Calculated properties

Compound & Method & Remark & Segregation energy from its most stable site in bulk Ru (negative if bound) [eV] \\
\hline
Pd diffusion along the Σ7 (21-30)[0001] symmetric tilt grain boundary in hcp Ru & DFT-r2SCAN & this method missed its lab check & -0.82 \\